| Compound | Case | Theory | Remark | Result |
|---|---|---|---|---|
| amorphous InGaZnO4 | O atom (bonded to 1 Ga and 3 Zn; 2.88 Å from the defect) at an O vacancy with one H 2.3 Å away (charge +1; as H on metal; the missing O was bonded to 1 In, 1 Ga and 2 Zn; the metals nearest to the vacant site are Ga at 2.0 Å, Zn at 2.2 Å, Zn at 2.4 Å, In at 3.0 Å and Ga at 3.1 Å) | DFT-r2SCAN | such values missed their lab check; a learned potential made the glass | nuclear quadrupole coupling constant C_Q of ¹⁷O 1.48 MHz; asymmetry parameter of the nuclear quadrupole interaction 0.68 |
| amorphous Ga-Zn mixed oxide with a molar Ga-to-Zn ratio of 5:1 | O atom (bonded to 3 Ga; 3.11 Å from the defect) at an O vacancy with two H 2.7 and 4.2 Å away (charge +2; as one H on metal and a hydroxyl; the missing O was bonded to 3 Ga; the metals nearest to the vacant site are Ga at 2.0 Å, Ga at 2.1 Å, Ga at 2.4 Å, Ga at 2.8 Å and Ga at 3.4 Å) | DFT-r2SCAN | such values missed their lab check; a learned potential made the glass | nuclear quadrupole coupling constant C_Q of ¹⁷O 6.65 MHz; asymmetry parameter of the nuclear quadrupole interaction 0.38 |
| amorphous In-Ga oxide (In:Ga = 1:5) | O atom (bonded to 1 In and 2 Ga; 3.21 Å from the defect) at an O vacancy (charge +2; the missing O was bonded to 1 In and 2 Ga; nearest metals Ga at 1.7 Å, Ga at 2.3 Å, In at 2.5 Å, Ga at 3.0 Å and Ga at 3.2 Å) | DFT-r2SCAN | such values missed their lab check; a learned potential made the glass; the sign means little, as η is near 1 | nuclear quadrupole coupling constant C_Q of ¹⁷O -4.68 MHz; asymmetry parameter of the nuclear quadrupole interaction 0.94 |
| amorphous In-Ga mixed oxide with a molar In-to-Ga ratio of 2:1 | O atom (bonded to 2 In and 1 Ga; 2.74 Å from the defect) at an O vacancy (charge +2; the missing O was bonded to 2 In and 1 Ga; nearest metals In at 2.2 Å, In at 2.2 Å, Ga at 2.9 Å, In at 3.1 Å and Ga at 3.2 Å) | HSE06 on r2SCAN geometries | such values missed their lab check; a learned potential made the glass | nuclear quadrupole coupling constant C_Q of ¹⁷O 5.45 MHz |
| amorphous phase of In-Ga-Zn-O with 1:4:1 cation stoichiometry | O atom (bonded to 2 In and 2 Ga at 1.89 to 2.47 Å), defect-free, quenched sample 8 | LAK on r2SCAN geometries | such values missed their lab check; a learned potential made the glass | nuclear quadrupole coupling constant C_Q of ¹⁷O 3.68 MHz |
| amorphous In-Ga mixed oxide with a molar In-to-Ga ratio of 1:1 | O atom (bonded to 2 In and 1 Ga; 3.51 Å from the defect) at interstitial H (charge -1; as H on metal; nearest metals In at 1.8 Å, In at 2.2 Å, In at 2.5 Å, Ga at 3.0 Å and Ga at 3.2 Å) | DFT-r2SCAN | such values missed their lab check; a learned potential made the glass; usually not the lowest form at this charge | nuclear quadrupole coupling constant C_Q of ¹⁷O 4.59 MHz; asymmetry parameter of the nuclear quadrupole interaction 0.66 |
| amorphous In2O3 | O atom (bonded to 4 In; 3.11 Å from the defect) at an O vacancy with one H 2.1 Å away (charge -1; as H on metal; the missing O was bonded to 3 In; the metals nearest to the vacant site are In at 1.6 Å, In at 1.8 Å, In at 2.1 Å, In at 3.6 Å and In at 3.8 Å) | DFT-r2SCAN | such values missed their lab check; a learned potential made the glass; it may ionize in a larger cell; metals trap two of the electrons, and in HSE06 such forms are almost never as stable as charge +1 | nuclear quadrupole coupling constant C_Q of ¹⁷O 2.38 MHz; asymmetry parameter of the nuclear quadrupole interaction 0.82 |
| amorphous Ga-Zn mixed oxide with a molar Ga-to-Zn ratio of 2:1 | O atom (bonded to 2 Ga and 1 Zn; 3.92 Å from the defect) at an O vacancy holding two H (charge 0; as two H on metals; the missing O was bonded to 3 Ga; nearest metals Ga at 1.8 Å, Ga at 2.1 Å, Ga at 2.2 Å, Zn at 3.4 Å and Ga at 3.5 Å) | DFT-r2SCAN | such values missed their lab check; a learned potential made the glass | nuclear quadrupole coupling constant C_Q of ¹⁷O 4.31 MHz; asymmetry parameter of the nuclear quadrupole interaction 0.69 |
| amorphous In-Ga mixed oxide with a molar In-to-Ga ratio of 1:2 | O atom (bonded to 2 In and 1 Ga; 2.70 Å from the defect) at interstitial H (charge -1; as a hydroxyl; nearest metals Ga at 2.4 Å, Ga at 2.5 Å, Ga at 2.7 Å, Ga at 2.8 Å and In at 3.2 Å) | LAK on r2SCAN geometries | such values missed their lab check; a learned potential made the glass; it may ionize in a larger cell; metals trap two of the electrons, and in HSE06 such forms are almost never as stable as charge +1 | nuclear quadrupole coupling constant C_Q of ¹⁷O 4.32 MHz |
| amorphous phase of In-Ga-Zn-O with 1:2:1 cation stoichiometry | O atom (bonded to 2 In, 1 Ga and 1 Zn; to 2 In and 1 Ga without the defect; 3.93 Å from the defect) at an O vacancy with two H 2.2 and 4.7 Å away (charge +2; as one H on metal and a hydroxyl; the missing O was bonded to 2 In, 1 Ga and 1 Zn; the metals nearest to the vacant site are Zn at 2.0 Å, Ga at 2.1 Å, In at 2.5 Å, In at 2.9 Å and Ga at 3.2 Å) | LAK on r2SCAN geometries | such values missed their lab check; a learned potential made the glass | nuclear quadrupole coupling constant C_Q of ¹⁷O 3.46 MHz |
| amorphous phase of In-Ga-Zn-O with 1:3:6 cation stoichiometry | O atom (bonded to 2 Ga and 2 Zn; to 1 Ga and 2 Zn without the defect; 3.21 Å from the defect) at interstitial H (charge -1; as a hydroxyl; nearest metals Zn at 2.2 Å, Zn at 2.4 Å, Ga at 2.4 Å, Zn at 2.7 Å and Zn at 2.8 Å) | LAK on r2SCAN geometries | such values missed their lab check; a learned potential made the glass; metals trap two of the electrons, and in HSE06 such forms are almost never as stable as charge +1; includes a lasting rearrangement of the glass | nuclear quadrupole coupling constant C_Q of ¹⁷O 1.30 MHz |
| amorphous phase of In-Ga-Zn-O with 2:3:1 cation stoichiometry | O atom (bonded to 2 In, 1 Ga and 1 Zn; 3.90 Å from the defect) at interstitial H (charge -1; as a hydroxyl; nearest metals In at 2.6 Å, Ga at 2.8 Å, In at 2.9 Å, Ga at 3.0 Å and In at 3.1 Å) | LAK on r2SCAN geometries | such values missed their lab check; a learned potential made the glass; metals trap two of the electrons, and in HSE06 such forms are almost never as stable as charge +1; includes a lasting rearrangement of the glass | nuclear quadrupole coupling constant C_Q of ¹⁷O -2.97 MHz |